Calculated properties

DFT-PBEsol predicts that PdGaAl (F-43m) has a bulk modulus B0 of 118 GPa.
DFT-PBEsol gives Ti2VC2 (R-3m) an average volume per atom of 11.1 A^3/atom.
B1WC predicts that In2AlP2N (P3m1) (remark: doubtful: the run may have ended in a false, metastable or unconverged electronic or spin state) has a theoretical energy band gap of 0.26 eV.
EAM (force field) predicts that TaPd (P4/nmm) ((001) plane strained biaxially by +3%) has a softest optical mode frequency at q = 0 (negative if unstable) of 113.2 cm⁻¹.
DFT (r2SCAN) gives CdAl4P4S (R3m) an effective mass of electrons of 0.35 m_0.
r2SCAN+SOC gives AgCu2Sn4 (R-3m) a theoretical energy band gap of 0.00 eV.
hybrid DFT (HSE06) predicts that Ta2NbSi (Ama2) has a density of states within about 0.2 eV of the Fermi energy of 0.798 states/eV per atom.
DFT (r2SCAN) gives AlB2-type hafnium diboride (P6/mmm) (remark: doubtful: two programs disagree under PBEsol) a c-axis electron-phonon resistivity at 300 K of 5.697 μΩ cm. In the lab, it shows a resistivity of 10 μΩ cm.
N12 gives ordered Cs0.25Rb0.5K0.25H (P4/mmm) (remark: without LO-TO splitting) a maximum zone-center phonon frequency (no LO-TO splitting) of 684 cm⁻¹.
DFT-PBEsol predicts that CsC2O2 (C2/m) (uniaxial strain ε = +1.2% along [010]) has an average volume per atom of 18.8 A^3/atom.
rVV10 predicts that indium monoiodide (Cmme) has a density of states within about 0.2 eV of the Fermi energy of 0.730 states/eV per atom and an average vF of 3.463 10⁵ m/s.
DFT-PBEsol predicts that Sr2CdP2 (Cmc2_1) has a softest optical mode frequency at q = 0 (negative if unstable) of 74.96 cm⁻¹.